rutile titanium dioxide, rhodium atom occupying a titanium lattice site, charge 0, spin 1/2, about C2h symmetry, nucleus: O with 1 Rh at 1.95 Å and 2 Ti at 1.98 to 1.99 Å, 1.95 Å from the atom with the most spin, mean of 2 alike by HSE → isotropic hyperfine parameter a for ¹⁷O -6.61 MHz, axial component of the ¹⁷O hyperfine tensor, (A∥ − A_iso)/2 -16.5 MHz, CQ(¹⁷O) -4.49 MHz, asymmetry of the EFG tensor 0.14, net unpaired spin inside the atomic Voronoi polyhedron 0.096 electrons, PAW-sphere s spin population of the atom 0.001 electrons
amorphous mixed oxide of indium, gallium and zinc in the atomic proportions 1:3:2, O atom (bonded to 2 Ga and 1 Zn at 1.83 to 1.92 Å) (the higher in coupling of 2 such), no defects, quench #8 by HSE06 on r²SCAN geometries (remark: such values missed their lab check; a learned potential made the glass) → ¹⁷O quadrupole coupling C_Q (eQV_zz/h) 6.17 MHz